Computed values

Task: estimate the PBEsol ΔSCF on HSE06 geometries result for an O atom (bonded to 4 Hf at 2.17 to 2.22 Å; 3.2 Å from the defect's centre; 2.6 Å into the monoclinic HfO2 from the interface) at an O vacancy (charge +1; spin moment 1 μB; 0.8 Å into the monoclinic HfO2 from the interface) in a stack of interface model of monoclinic HfO2(001) on a-SiO2 (remark: atoms' shifts narrowly missed their lab check; one small model of the interface; the mean of any spin-split line).
Answer: O 1s chemical shift relative to the same atom in the absence of the defect 0.37 eV

Q: What does r2SCAN+rVV10 give for polar orthorhombic (Pca21) ZrO2 with Sn on 6.25% of the cation sites ((001)-oriented film at -2% biaxial strain, single Zr30Sn2O64 special quasirandom structure)?
A: The V/N_cation is 32.98 Å³, the mean polar shift of the anions from ideal fluorite positions is 0.302 Å and the half the trace of the in-plane stress tensor (tensile positive) is -9.5 GPa.

Q: What does r2SCAN+rVV10//rev-vdW-DF2 give for the decomposition of SiH3CH3* to SiH2CH3* + H* over silicon-terminated Mo3Si(110) with preadsorbed bromine (7.4 atoms/nm²) (1.35 nm² of surface per periodic cell) (remark: the same calculation in rev-vdW-DF2 missed its lab check on clean surfaces' barriers; the layer rearranges into a higher form than its reference, and a lower one may exist; it binds differently on the clean surface)?
A: The ΔΔE_TS (covered − clean, each vs. gas phase) is 1.96 eV.

Task: estimate the r2SCAN+rVV10 result for B3-type GaN with cation-site occupancies of 6.25% Mg and 2.08% W (stress-free, Ga44Mg3WN48 SQS supercell, one configuration).
Answer: ECN of Ga 4.0, average bond distance of Ga to its bonded neighbors 1.945 Å, ECN of Mg 3.9, average bond distance of Mg to its bonded neighbors 2.038 Å, ECN of W 4.0 and average bond distance of W to its bonded neighbors 1.870 Å

Task: estimate the r2SCAN meta-GGA result for Bi segregated at the Σ5 (310)[001] symmetric tilt grain boundary in bcc Mo (preferred segregation site, areal solute density 1/0.78 nm⁻²).
Answer: distance from the Bi solute to the nearest Mo atom 2.72 Å, Bader charge of the bismuth solute -0.34 e and Bi solute Voronoi volume 19.0 Å³

Task: estimate the LAK on r2SCAN geometries result for an O atom (bonded to 1 Ga and 3 Zn; 3.65 Å from the defect) at an O vacancy holding one H (charge +1; as H on metal; the missing O was bonded to 1 Ga and 2 Zn; nearest metals Ga at 1.7 Å, Zn at 1.9 Å, Zn at 2.1 Å, Ga at 3.2 Å and Zn at 3.2 Å) in a-GaZnO (Ga:Zn = 1:5) (remark: such values missed their lab check; a learned potential made the glass).
Answer: C_Q(¹⁷O) 2.74 MHz

Task: estimate the harmonic transition-state theory on rev-vdW-DF2 result for the reaction Ru(acac)3* → Ru(acac)2* + acac* on Ru(0001) precovered with 5.7 CO per nm² (1.59 nm² cell, acac: acetylacetonate) (remark: this method missed its lab check on clean surfaces' barriers; the path may rise further; any barrier to entering the layer is left out; only an estimate, as no saddle converged; may be too fast, as any rise to the separated fragments isn't counted).
Answer: decadic logarithm of the reactive sticking coefficient at 300 °C in the absence of blocking by the layer 0.0

Task: estimate the HSE06-D3(BJ)//r2SCAN+rVV10 with a ωB97M-V cluster correction result for the etch step (*O)3Si(CH3) + HF(g) + NH3(g) → (*O)3SiF + CH4(g) + NH3(g) (HF replacing CH3, with NH3 as the proton's relay) on α-cristobalite SiO2(101) with 4.9 Si-CH3 per nm² (1.63 nm² cell) (remark: not checked against measurements).
Answer: pre-reaction coadsorption energy of the two molecules (negative values indicate binding) -0.87 eV, reaction energy from separated reactants to separated products -1.56 eV, reaction energy ΔEr (free reactants to adsorbed products, desorption excluded) -1.96 eV and ΔE for desorbing both volatile reaction products 0.40 eV

Task: estimate the RPBE ΔSCF on r2SCAN+rVV10 geometries result for a surface N atom (bonded to 5 Ti, and to Si of the adsorbate; 0.3 Å above the adsorbate-free surface's top heavy atom) beside intact adsorbed Si(nPr)(OMe)3 on bare TiN(100) (coverage 0.56 per nm²) (remark: its lab check passed, but had no case like this).
Answer: N 1s binding energy (referenced to the Fermi level, calibrated to one measured line) 397.23 eV and ΔBE(N 1s) vs. the substrate peak 0.01 eV

Q: What does r2SCAN meta-GGA give for the Cu_Co-C_i pair in cobalt (Co) in No. 225 (108-site supercell, pair separation 1.93 Å, 4 common host neighbors, C coordinated by 5 Co)?
A: The excess relaxation volume of the pair over the two separated defects combined is 1.1 Å³, the maximum host-atom displacement is 0.14 Å, the Bader charge on Cu is 0.03 e, the shortest copper-cobalt distance is 2.45 Å, the distance of the copper atom from its nominal lattice position is 0.11 Å and the Bader charge on C is -0.94 e.

Task: estimate the LDA on r2SCAN+rVV10 geometries result for a free-standing (-201) film of 6 cation layers cut from β (C2/m) Ga2O3 (indexed on a 12.2 × 3.0 × 5.8 Å cell, 2×1 cell, with 2 × (O added as a peroxide) on each face per 45 Å² cell) (remark: not checked against measurements).
Answer: surface energy per unit area (mean of both faces, relative to the crystal and free O2 at 0 K) 2.03 J m-2, energy above bulk β (C2/m) plus free O2 at 0 K 474.4 meV per cation, oxygen adsorption energy E_ads per adatom in the peroxo configuration, with respect to the clean film and O2 (exothermic if negative) 1.342 eV and absolute difference in E_vac between the top and bottom surfaces 0.00 eV

Task: estimate the rev-vdW-DF2//r2SCAN+rVV10 result for the ligand transfer F* + AlCl(CH3)2 → CH3* + AlFCl(CH3), which hands CH3 to a top Hf atom (originally bonded to 5 F and 3 O) on F-covered monoclinic HfO2(-111), 18.3 F atoms/nm² (simulation cell with a 1.31 nm² cross-section parallel to the surface) (remark: r2SCAN+rVV10 missed its lab check on barriers; a higher saddle may lie on the way; a more strongly bound state lies off this path; other bonds change too; the barrier may be largely the molecule's release from another site; the starting site has a lower form; the surface is metastable, as it has a lower form).
Answer: highest overall barrier between any state and a later state, with the desorption step counted 1.55 eV

Task: estimate the DD-r2SCAN result for a substitutional tantalum impurity at the aluminum site in aluminum nitride (AlN) (total magnetic moment 2 μB for q = 0 and 3 μB for q = -1) (remark: such values missed their lab check).
Answer: vertical electron photoionization energy of the defect in charge state -1 2.20 eV, vertical photoluminescence energy for hole capture at charge -1 4.45 eV and vertical photoionization energy for hole emission from charge state 0 6.64 eV

Q: What does DFT (PBEsol) give for antipolar orthorhombic (Pbca) ZrO2 with Se on 1.56% of the anion sites (relaxed lattice, Zr32O63Se simulation cell) (remark: not checked against measurements)?
A: The energy referenced to the polar Pca21 structure is -13.3 meV per formula unit.

Q: What does HSE06 hybrid DFT give for O-site C with added H close to the a-HfO2/a-InGaZn4O7 interface (a-HfO2 side of interface 1, d = 0.2 Å) (remark: one site in one model; shallow levels aren't counted; the passivant doesn't stay bonded at the defect; includes a wider rearrangement of the stack)?
A: The lowest-formation-energy charge state with the Fermi level at the valence band edge of amorphous InGaZn4O7 is 7 e and the equilibrium defect charge in the n-type limit, EF = EC of amorphous InGaZn4O7 is 5 e.

Task: estimate the r2SCAN meta-GGA result for an O atom (bonded to 1 In, 1 Ga and 2 Zn; 3.66 Å from the defect) at interstitial H (charge -1; as a hydroxyl; nearest metals Zn at 2.5 Å, Zn at 2.5 Å, Zn at 2.5 Å, Zn at 2.8 Å and Ga at 3.2 Å) in amorphous indium gallium zinc oxide with an atomic ratio of In:Ga:Zn = 1:1:4 (remark: not checked against measurements; a learned potential made the glass; it may ionize in a larger cell; metals trap two of the electrons, and in HSE06 such forms are almost never as stable as charge +1; without the cell's charged background, about 0.2 eV higher per unit of positive charge; with the core hole its sign may differ).
Answer: initial-state O 1s core-level binding energy shift relative to the O average in the defect-free film 0.24 eV and initial-state chemical shift of the O 1s XPS binding energy from the same atom's defect-free value -0.50 eV

Task: estimate the LAK on r2SCAN geometries result for an O atom (bonded to 3 Ga; 3.40 Å from the defect) at an O vacancy (charge 0; the missing O was bonded to 3 Ga; nearest metals Ga at 1.5 Å, Ga at 1.7 Å, Ga at 2.4 Å, Ga at 3.1 Å and Ga at 3.4 Å) in a-GaZnO (Ga:Zn = 5:1) (remark: such values missed their lab check; a learned potential made the glass).
Answer: C_Q(¹⁷O) 5.35 MHz

Q: What does r2SCAN+rVV10 give for barium-doped ZrO2 in the polar Pca2_1 phase, Ba on 6.25% of cation sites with compensating V_O on 3.12% of O sites (in-plane lattice fixed to the polar phase's (111) plane at -2% biaxial strain, most stable orientation of this phase, one Zr30Ba2O62 special quasirandom structure) (remark: not checked against measurements)?
A: The energy referenced to the polar Pca21 film is 0.0 meV per formula unit.

Q: What does optB88-vdW on rev-vdW-DF2 geometries give for an ordered monolayer of the carboxylic acid C7H6O2 (R-COOH → RCOO* + ½ H2, R = phenyl) on bare (100) surface of TiC (areal density 3.06 nm⁻², 2-molecule supercell) (remark: this kind of calculation missed its lab check; such changes were mostly too negative; noisy by about 0.05 eV)?
A: The WF shift vs. uncoated substrate is -0.72 eV.

Task: estimate the DD-r2SCAN result for S on C's site next to a vacancy of C in 4H-SiC in P63mc (in its lowest form at each charge) (remark: not checked against measurements).
Answer: lowest eigenvalue of the elastic dipole tensor in charge state +1, with the Fermi level at the VBM (positive for lattice expansion) -5.9 eV, intermediate principal value of the elastic dipole tensor (positive = expansive) for charge state +1, Fermi level at the VBM 15.4 eV and highest principal component of the elastic dipole tensor, P_max (charge state +1, Fermi level at the valence band maximum, positive for expansion of the host) 23.3 eV

Task: estimate the rev-vdW-DF2 result for ring fragment cyclo[C(CHCH2)CCCHCH] adsorbed on the Al-terminated NiAl(100) facet.
Answer: net adsorbate charge (Bader partitioning of the electron density) -3.54 e, work function shift on adsorption at 1 adsorbate per 1.0 nm² -0.07 eV and highest harmonic wavenumber of the adsorbate 3094 cm⁻¹

Task: estimate the HSE06 on r2SCAN geometries result for a Zn atom (bonded to 5 O; to 6 O without the defect; 2.34 Å from the defect) at an O vacancy (charge 0; the missing O was bonded to 2 Ga and 1 Zn; nearest metals Ga at 1.5 Å, Ga at 1.5 Å, Zn at 2.3 Å, Ga at 2.9 Å and Ga at 3.3 Å) in a-GaZnO (Ga:Zn = 2:1) (remark: such values missed their lab check; a learned potential made the glass).
Answer: C_Q(⁶⁷Zn) 15.1 MHz

Q: What does r2SCAN-D4//ωB97X-D3(BJ) give for the gas-phase dissociative electron attachment e⁻ + Y(NH2)(NMe2)2 → Y(NH2)(NMe2) + NMe2⁻ (remark: not checked against measurements)?
A: The thermodynamic energy threshold E_thr at 0 K is 2.93 eV.

Task: estimate the one-shot HSE06 on r2SCAN+rVV10 orbitals and geometries result for a freestanding ZrO2 membrane with (010) faces and 6 cation layers, derived from the polar oIII polymorph (Pca2_1) (polar axis c, 2×1 cell, bare surfaces, 1 Ge substituting for Zr per 54 Å² cell, dopants in the second cation layer) (remark: not checked against measurements).
Answer: Ge solution energy with rutile GeO2 as reactant and monoclinic ZrO2 as product -0.042 eV per Ge

Task: estimate the r2SCAN molecular dynamics result for one impact of a neutral 5 eV H atom on rearranged form of bare β-Si3N4(0001) (incident along the normal, aimed at a point 0.1 Å from the highest Si atom, on a line that passes 0.10 Å from Si 0.6 Å below the top and 1.66 Å from N at the top, slab at 0 K, depths below the host's highest atom, negative above it) (remark: one trajectory, not a mean).
Answer: potential energy change at 0.3 fs -0.05 eV, potential energy change at 2.3 fs -0.11 eV, potential energy change at 4.3 fs -0.19 eV, potential energy change at 6.4 fs 1.87 eV, potential energy change at 7.6 fs 4.85 eV and potential energy change at 10.1 fs 0.00 eV

Task: estimate the HSE06-D3(BJ)//r2SCAN+rVV10 result for the reaction O-H* + O-InMe2* → (O)2InMe* + CH4 (later ligand exchange; following O-H* + InMe3 → O-InMe2* + CH4; the grafted In is bonded to one O and one OH of the surface) on OH- and H-passivated Si(100)-2×1 with one of each per dimer, lined up on opposite sides of the dimer row (calculated in a cell of 1.18 square nanometers) (remark: its k-points omit Γ, so the gap may be too wide).
Answer: position of the reacted slab's lowest empty electronic state relative to E_vac after release of any product gas -2.84 eV

Q: What does DD-RSH-CAM give for a substitutional sodium impurity at the aluminum site in ordered Ga0.5Al0.5Sb in No. 115 (ordered phase of the alloy) (remark: spin-orbit coupling matters here, and is left out; may be too deep)?
A: The acceptor ionization energy (0/-) is 0.23 eV, the (0/-) acceptor level below the conduction band is 0.93 eV, the (-/2-) double acceptor level above the valence band is 0.57 eV and the (-/2-) double acceptor level below the conduction band is 0.60 eV.

Q: What does HSE06 + transition-state theory with a kT/h prefactor give for the polar-face SiO2/4H-SiC interface with a hollow-site C adatom dangling bond backed by three Si (model 3) (0.5 Å into the amorphous SiO2 from interface 1, the Si face, (0001), of 4H-SiC against SiO2, total charge 0, reaction: C-H → H in one of that atom's back bonds) (remark: one path at one site in one model; this method missed its lab check)?
A: The log10 of the ZPE-corrected forward rate constant in s⁻¹ at 125 °C is -38.7, the log10 of the ZPE-corrected forward rate constant in s⁻¹ at 400 °C is -17.4, the decadic logarithm of the ZPVE-corrected rate constant of the reverse reaction in s⁻¹ at 125 °C is 10.0 and the decadic logarithm of the ZPVE-corrected rate constant of the reverse reaction in s⁻¹ at 400 °C is 11.4.

Task: estimate the r2SCAN+rVV10 result for a single Ge adatom on Pd(100) (remark: this method missed its lab check on barriers; the slab's magnetism may be an artefact).
Answer: adatom migration barrier for hopping in the most favourable direction 1.204 eV and exchange diffusion barrier with a surface atom 0.757 eV

Q: What does rev-vdW-DF2 give for the reaction Al(N(CH3)3)* → Al* + N(CH3)3* on Al/Cu-terminated θ-CuAl2(101) (remark: this method missed its lab check)?
A: The forward activation barrier from the adsorbed reactant is 0.69 eV.

Q: What does HSE06 hybrid DFT give for a substitutional gadolinium impurity at the bismuth site in rhombohedral bismuth(III) selenide in No. 166 (atoms exchanged with reservoirs of the pure elements) (remark: the guest's 4f shell is frozen; not checked against measurements)?
A: The formation energy with the Fermi level at midgap is -4.26 eV, the most stable charge state with the Fermi level at midgap is 0.00 e and the defect formation energy at the valence band maximum (q = 0) is -4.26 eV.

Q: What does HSE06 hybrid DFT give for La on Zr's site next to Nb on Zr's site in monoclinic ZrO2 in P21/c (charge -1, spin 1/2, about C1 symmetry, nucleus: La with 7 O at 2.27 to 2.45 Å, part of the defect, 3.37 Å from the atom with the most spin) (remark: hardly checked against measurements for such a metal; the isotropic part lacks core polarization)?
A: The lanthanum-139 principal hyperfine constant closest to zero is 1.73 MHz, the principal ¹³⁹La hyperfine coupling of second-largest magnitude is 2.04 MHz and the largest-magnitude principal value of the ¹³⁹La hyperfine tensor is 3.65 MHz.